Calculated properties

| Compound | System | Theory | Remark | Result |
|---|---|---|---|---|
| native oxide of molybdenum, modeled as amorphous MoO3 with 4.1 OH per nm² | reaction C3H9OSi* + H2O → C3H10OSi + OH* at a full inhibitor layer of (dimethylamino)trimethylsilane (bound by SiMe3(NMe2) + H* → SiC3H9* + C2H7N; 2.7 per nm²), 1.46 nm² cell | r2SCAN+rVV10 | one patch of a glass that a learned potential made | newly formed O-Mo bond length in the product 1.94 angstrom |
| reaction (Cp)* → cyclo[CCHCHCHCH]* + H* on Ni-terminated δ-Ni2Si(100) (axes b < a < c) | - | r2SCAN+rVV10//rev-vdW-DF2 | not checked against measurements | energy of reaction with all species adsorbed separately 0.50 eV |
| individual N adatom on the bare Ta-terminated (0001) face of θ-phase TaN | - | rev-vdW-DF2 | not checked against measurements | adatom adsorption energy E_ads (gas-phase atom as zero, negative if bound) -7.919 eV |
| the gas-phase reaction ZnH(NMe2) → Zn + HNMe2 | - | ωB97M-V//PBE0-D3(BJ) | not checked against measurements | ΔH_298K for the reaction -6.8 kJ mol⁻¹; reaction Gibbs energy, ΔrG, at T = 298 K and p = 1 bar -39 kJ mol⁻¹; reaction Gibbs energy, ΔrG, at T = 500 K and p = 1 bar -62 kJ mol⁻¹; reaction Gibbs energy, ΔrG, at T = 700 K and p = 1 bar -83 kJ mol⁻¹ |
| bare Mo(110) facet | reaction Br* + H* → HBr (ligand's removal by adsorbed hydrogen; following HBr → Br* + H*), 1.12 nm² cell | RPBE//r2SCAN+rVV10 | not checked against measurements; no saddle was found | energy barrier 2.42 eV |
| a-InGaZnO4 cooled at a rate of 3 × 10¹² K/s | O atom (bonded to 2 Ga and 1 Zn; 2.99 Å from the defect) at an O vacancy holding two H (charge 0; as two H on metals; the missing O was bonded to 1 In, 1 Ga and 1 Zn; nearest metals Zn at 2.1 Å, In at 2.1 Å, Zn at 2.7 Å, Ga at 3.0 Å and Ga at 3.1 Å) | DFT-r2SCAN | such values missed their lab check; a learned potential made the glass | ¹⁷O quadrupole coupling C_Q (eQV_zz/h) -5.05 MHz; quadrupole asymmetry parameter η 0.85 |
| 4H-silicon carbide | V_Si–P_Si complex, 4H polytype, charge 0, spin 3/2, on the hexagonal site of Si and the quasi-cubic site of Si, about Cs symmetry, nucleus: P with 4 C at 1.75 to 1.84 Å, part of the defect, 4.91 Å from the atom with the most spin | r2SCAN on HSE06 geometries | the isotropic part lacks core polarization | ³¹P Fermi contact hyperfine constant -13.2 MHz; dipolar ³¹P hyperfine coupling T (A∥ = A_iso + 2T) -0.31 MHz |
| anatase cell of 16 TiO2 units with 1 La and 1 Ta occupying Ti positions | lowest arrangement found, stress-free, space group C2, the ideal anatase cell's axes a ≤ b | DFT (LDA) | not checked against measurements | lattice parameter a 3.761 angstrom; b 3.761 angstrom; unit-cell dimension c 9.961 angstrom; V/Z 35.22 Å3; greatest deviation of any interaxial angle from 90° 0.2 ° |
| P-doped 4H-SiC (P6₃mc, 1.0×10²¹ cm⁻³, 2.08% of Si sites substituted) | periodic array of neutral dopants, site beside 4 C (quasi-cubic), at the undoped r2SCAN lattice, site symmetry 3m, no spin-orbit coupling | DFT-r2SCAN | not checked against measurements; another form is close in energy, and other methods may prefer it | penetration of the Fermi level into the conduction band of the impurity-free host with as many electrons in a uniform positive background 0.332 eV |
| hydroxyl-terminated bixbyite In2O3(111) with 3.4 bridging OH groups per square nanometer | band of the antisymmetric C-H stretch of CH3 bonded to Si (6 modes per cell) at the reacting site after the step O-H* + SiMe3(NMe2) → O-SiMe3* + HNMe2, 1.8 nm² cell | r2SCAN+rVV10 | not checked against measurements; noisy force constants; the product may have lower forms | infrared intensity I⊥ (per cell, field perpendicular to the surface plane) 32 km/mol |
| elementary step CNH* → NH* + C* on CoSi2(110) with mixed Co/Si termination | - | harmonic transition-state theory on optB88-vdW//rev-vdW-DF2 | the same calculation in rev-vdW-DF2 missed its lab check on barriers | log10 of the rate constant of the forward reaction in s⁻¹ at 200 °C 0.1; log10 of the rate constant of the forward reaction in s⁻¹ at 300 °C 2.0; log10 of the rate constant of the forward reaction in s⁻¹ at 400 °C 3.3; log10 of the reverse rate constant in s⁻¹ at 300 °C, per site at unit coverages -0.1 |
| W (110), bare | bis(cyclopentadienyl)dihydridomolybdenum adsorbed on a full inhibitor layer of acetylacetone (enol) (bound by Hacac → C5H7O2* + ½ H2; 2.7 per nm²), 1.48 nm² cell, gas at 10 Pa | transition-state theory on rev-vdW-DF2//r2SCAN+rVV10 | not checked against measurements; with estimated vibrations | log10(θ) at adsorption-desorption equilibrium for the intact molecule, 250 °C, reactions ignored -9.3 |